First-principles data

rhombohedral K4GaTaCl12 in R-3m by DFT-PBEsol (remark: doubtful) → unit-cell edge length c 35.00 Å
hexagonal HfSiO4 in P-6m2, -2% (10-10) biaxial strain by DFT-r2SCAN → unit-cell edge length c 9.223 Å, density ρ 3.316 g/cm³, ⟨dNN⟩ 1.685 Å, min. O–1NN distance 1.598 Å, maximum first-shell bond length around oxygen 1.917 Å, strain component in the direction normal to (10-10) 2.590 %; vs experiment: unstrained HfSiO4 (tetragonal, I41/amd): density = 7 g/cm³ (298 K)
hexagonal BAs in P-6m2 by rev-vdW-DF2 (remark: doubtful) → unit-cell edge length c 7.454 Å
rhombohedral LiOsO3 in R-3c, +1.5% (10-10) biaxial strain by DFT-PBEsol → unit-cell edge length c 13.21 Å, density ρ 8.213 g/cm³, ⟨dNN⟩ 1.922 Å, min. Li–1NN distance 1.914 Å, maximum first-shell bond length around lithium 1.927 Å, strain component in the direction normal to (10-10) -1.346 %; vs experiment: unstrained LiOsO3 (centrosymmetric R-3c): a = 5.07, c = 13.224 Å (300 K, neutron diffraction)
rhombohedral HgSbS2 in R-3m by DFT-PBE (remark: doubtful) → unit-cell edge length c 20.45 Å
HfZrGe2O8 in I-4, +2% biaxial strain in the (100) plane by DFT-PBE → unit-cell edge length c 10.86 Å, density ρ 6.883 g/cm³, ⟨dNN⟩ 1.859 Å, min. O–1NN distance 1.800 Å, maximum first-shell bond length around oxygen 1.806 Å, strain component in the direction normal to (100) -1.480 %
tetragonal Pb3SnRu2O9 in P4/mmm, -1% (100) biaxial strain by DFT-PBEsol → unit-cell edge length c 11.84 Å, density ρ 9.622 g/cm³, ⟨dNN⟩ 2.120 Å, min. Sn–1NN distance 1.971 Å, maximum first-shell bond length around tin 2.056 Å, strain component in the direction normal to (100) 0.854 %
rhombohedral InGaAsSb in R3m, +2% (10-10) biaxial strain by DFT-PBEsol → unit-cell edge length c 21.77 Å, density ρ 5.419 g/cm³, ⟨dNN⟩ 2.619 Å, min. Ga–1NN distance 2.569 Å, maximum first-shell bond length around gallium 2.681 Å, strain component in the direction normal to (10-10) -1.713 %
tetragonal Pb3ZrTi2O9 in P4mm by DFT-PBE (remark: doubtful) → unit-cell edge length c 14.13 Å
trigonal Hf3TiAl2C2 in P3m1, -1.5% (10-10) biaxial strain by DFT-r2SCAN → unit-cell edge length c 13.96 Å, density ρ 8.857 g/cm³, ⟨dNN⟩ 2.374 Å, min. Hf–1NN distance 2.225 Å, maximum first-shell bond length around hafnium 2.253 Å, strain component in the direction normal to (10-10) 0.672 %
trigonal InGa2As3 in P3m1, +0.8% (10-10) biaxial strain by DFT-PBEsol → unit-cell edge length c 10.17 Å, density ρ 5.350 g/cm³, ⟨dNN⟩ 2.488 Å, min. As–1NN distance 2.457 Å, maximum first-shell bond length around arsenic 2.645 Å, strain component in the direction normal to (10-10) -0.567 %
wurtzite MgTe in P63mc, +1.5% biaxial strain in the (10-10) plane by DFT-PBEsol → unit-cell edge length c 7.525 Å, density ρ 3.724 g/cm³, ⟨dNN⟩ 2.792 Å, min. Te–1NN distance 2.792 Å, maximum first-shell bond length around tellurium 2.813 Å, strain component in the direction normal to (10-10) -1.607 %; vs experiment: unstrained MgTe (wurtzite, P63mc): a = 4.52, c = 7.33 Å, density = 3.85 g/cm³
rhombohedral Sn6GeSi9 in R3m, -0.5% axial strain in the [11-20] direction by DFT-PBE → unit-cell edge length c 82.43 Å, density ρ 4.139 g/cm³, ⟨dNN⟩ 2.474 Å, min. Si–1NN distance 2.361 Å, maximum first-shell bond length around silicon 2.586 Å, average lateral strain 0.108 %
tetragonal SrPbZr2O6 in I-42m, +2% axial strain in the [100] direction by DFT-PBEsol → unit-cell edge length c 8.320 Å, density ρ 6.811 g/cm³, ⟨dNN⟩ 2.194 Å, min. O–1NN distance 2.080 Å, maximum first-shell bond length around oxygen 2.105 Å, average lateral strain -0.513 %
tetragonal Na3V6N11 in P4bm, -2% axial strain in the [100] direction by DFT-r2SCAN → unit-cell edge length c 5.121 Å, density ρ 3.183 g/cm³, ⟨dNN⟩ 1.898 Å, min. N–1NN distance 1.754 Å, maximum first-shell bond length around nitrogen 1.864 Å, average lateral strain 0.642 %
tetragonal Mn2FeNi in P4mm, +1.5% axial strain in the [100] direction by DFT-PBEsol (remark: doubtful) → unit-cell edge length c 6.955 Å, density ρ 8.791 g/cm³, ⟨dNN⟩ 2.443 Å, min. Fe–1NN distance 2.446 Å, maximum first-shell bond length around iron 2.486 Å, average lateral strain -0.289 %